Computed values

At the HSE06 level, tetragonal SnMg2AgSe4 (space group I-42m) shows a computed VBM–CBM gap of 0.00 eV. According to r2SCAN, Ti2IrGa3 (space group P63/mmc) has a maximum local spin magnetic moment μ_spin within a sphere of 0.49 Bohr magnetons.